Simulation summary

[PBEsol] Sn2HfTiO6 (space group I4mm), in the Ge2HfTiO6 lattice: lowest zone-center optical phonon frequency (negative if imaginary) = -76.19 cm⁻¹
[rigid-ion Morse (force field)] Zn4SnSiO8 (space group F-43m): Hill shear modulus = 51.69 GPa, E_Hill = 139.5 GPa, elastic tensor component C11 = 188.7 GPa, elastic tensor component C12 = 136.9 GPa, elastic tensor component C44 = 81.89 GPa, ν_H = 0.349